Computed values

| crystal | method | remark | upper bound on log10(k∞/s⁻¹) at 200 °C | upper bound on log10(k∞/s⁻¹) at 300 °C | upper bound on log10(k∞/s⁻¹) at 400 °C |
|---|---|---|---|---|---|
| gas-phase reaction SiCl(OiPr)3 → Si(OiPr)3 + Cl | a collision-limit estimate on CCSD(T)//PBE0-D3(BJ) | not checked against measurements | -37.9 | -28.2 | -21.4 |